Calculated properties

Compound & Symmetry & System & Method & Remark & CBM depth below vacuum [eV] \\
\hline
tetragonal Ga4NPAs2(100) surface & I-42m & t_film = 13.3 Å & AM05 & - & 4.39 \\
monoclinic Mo4S5Se2Te & Pm & free-standing 2D crystal, 1 ML & r2SCAN+D3(BJ) & doubtful & 3.86 \\
monoclinic CdPb4Te5(100) surface & C2/m & t_film = 15.4 Å & PBEsol & - & 4.01 \\
monoclinic YLiI4 & P2/m & free-standing 2D crystal, 1 ML & rev-vdW-DF2 & - & 4.23 \\
monoclinic In6TeS2Se3 & Cm & free-standing 2D crystal, 1 ML & HSE06+D3(BJ) & doubtful & 3.99 \\
rhombohedral RhZnF6(10-10) surface & R-3 & t_film = 7.2 Å & HSE06 & doubtful: this k-mesh is coarse for a metal & 7.90 \\
trigonal RuKTeO6(11-20) surface & P312 & t_film = 10.4 Å & r2SCAN & not the ground state & 6.04 \\
RbKZn2P2 & P-3m1 & (11-20) surface, 6.1 Å film & LDA & - & 2.71 \\
monoclinic ScYLa2O6(010) surface & P21/c & t_film = 8.9 Å & HSE06 & - & 1.77 \\
tetragonal CrBO4(100) surface & I-4 & t_film = 4.6 Å & r2SCAN & - & 6.70 \\
hexagonal CuBaSb(11-20) surface & P63/mmc & t_film = 4.5 Å & N12-SX & - & 1.96 \\
KLiCu2Br4 & I222 & (001) surface, 8.3 Å film & HSE12s & - & 2.62 \\
monoclinic AgMgCl3(001) surface & P21/m & t_film = 17.7 Å & r2SCAN & - & 3.63 \\
tetragonal Ag2BeI4(101) surface & I-42m & t_film = 11.2 Å & SCAN+rVV10 & - & 3.20 \\
orthorhombic CdBa2Sb2(100) surface & Cmc21 & t_film = 9.7 Å & HSE06 & - & 2.71 \\
SnAt2 & - & Al substituting for Sn in a sheet, 1 in 12 & HSE06 & - & 3.92 \\
TiSiO4 & P-421m & (100) surface, 4.4 Å film & r2SCAN & - & 4.72 \\
YNbIr2Sb2 & Pmn21 & (010) surface, 9.0 Å film & rVV10 & - & 3.74 \\
monoclinic chromium phosphorus tetrasulfide (CrPS4) & C2/m & free-standing 2D crystal, 2-layer & rev-vdW-DF2 & - & 5.25 \\
monoclinic Zn3HgSSe3(010) surface & Cm & t_film = 4.0 Å & HSE06 & - & 3.39 \\
tetragonal Ti2GeO6(001) surface & P42/mnm & t_film = 17.6 Å & LDA+U & - & 4.32 \\
rhombohedral zinc germanium dinitride (ZnGeN2) & R3m & (11-20) slab, t_film = 9.6 Å & PBEsol & - & 5.10 \\
monoclinic scandium orthoniobate (ScNbO4) & C2/c & (110) slab, t_film = 9.0 Å & r2SCAN & - & 2.74 \\
monoclinic Tl3Fr2I5(010) surface & C2/m & t_film = 10.1 Å & HSEsol & - & 1.69 \\
monoclinic CuNa2F4(010) surface & P21/c & t_film = 13.8 Å & LDA & - & 4.85 \\
orthorhombic ZnHgTe2(100) surface & Pna21 & t_film = 7.7 Å & r2SCAN & - & 3.87 \\
monoclinic AgLaBaS3(010) surface & P21/m & t_film = 8.5 Å & LDA & - & 3.17 \\
tetragonal Cu2BeI4(101) surface & I-42m & t_film = 15.8 Å & SG4 & - & 2.80 \\
orthorhombic Al3Ga2As4Sb(010) surface & Imm2 & t_film = 4.1 Å & HSE06 & - & 3.51 \\
monoclinic ZrInAgTe3(010) surface & P21/m & t_film = 4.1 Å & HSE06 & - & 4.08 \\
orthorhombic Cu2TlKCl4(010) surface & I222 & t_film = 18.4 Å & r2SCAN & - & 3.07 \\
RbTlI2 & R-3m & (10-10) surface, 5.8 Å film & N12-SX & doubtful: a label or description may not fit the structure that was computed & 2.23 \\